We ran one-shot HSE06 on r²SCAN+rVV10 orbitals and geometries on a free-standing (110) film of 6 cation layers cut from tetragonal (P42/nmc) Hf0.5Zr0.5O2 (indexed on a 3.6 × 3.6 × 5.2 Å cell, Hf and Zr in alternate planes, with 1 × (O added as a peroxide) on each face per 26 Å² cell) (remark: this method missed its lab check; it may have no barrier to the lower form; only metastable; the k-mesh can miss a band edge) and found that its ionisation energy (from the bulk band edge, face with the higher vacuum level) is 8.71 eV and its ionisation energy (from the bulk band edge, face with the lower vacuum level) is 8.63 eV.
We ran one-shot HSE06 on r²SCAN+rVV10 orbitals and geometries on an isolated slab with 3 metal-atom layers built from bulk P21/c HfO2 in the (-101) orientation (bare) (remark: not checked against measurements; the film left that phase as it relaxed, and what it became depends on the search; the k-mesh can miss a band edge) and found that its ionisation energy (mean of both faces) is 7.98 eV, its electron affinity (mean of both faces) is 2.24 eV and its theoretical band gap (counting any surface states) is 5.7 eV.
When a free-standing (110) film of 6 cation layers cut from tetragonal (P42/nmc) ZrO2 (indexed on a 3.6 × 3.6 × 5.2 Å cell, with 2 × (O replaced by 2 F) on each face per 26 Å² cell) is calculated with one-shot HSE06 on r²SCAN+rVV10 orbitals and geometries (remark: this method missed its lab check; it may have no barrier to the lower form; only metastable; the k-mesh can miss a band edge), the ionisation energy (from the bulk band edge, face with the higher vacuum level) is 9.03 eV and the ionisation energy (from the bulk band edge, face with the lower vacuum level) is 8.91 eV.